DFT results

formula  space group  system  theory  remark  result
MgMn2O4 (magnesium manganese(III) oxide)  Cm  (1 1 0) slab, a half-occupied layer of Mn termination above Mn and 4 O, from the bulk band edges  DFT-HSE06  -  VBM depth below vacuum 4.1 eV
(0 0 1)-oriented FeSb2O6 surface  P4_2/mnm  a half-occupied layer of FeO2 termination above SbO2  DFT-r2SCAN  -  magnetization integrated within the sphere around each topmost Fe atom 3.57 Bohr magnetons
Sr3WO6 (tristrontium tungstate)  P2_1/c  Va_O defect, on the 4e position, fractional coordinates 0.39, 0.05, 0.28  r2SCAN with HSE06 band edges  further charges may be stable; From another starting structure this defect rearranged the whole cell, so a lower form exists, its energies are upper limits, and its levels may be wrong  full width at half maximum of the emission band at 300 K for hole capture at charge +1 0.70 eV
(0 4 1)-oriented Sc2RhB6 surface  Pbam  B termination above RhB2  DFT-r2SCAN  -  work function Φ 4.2 eV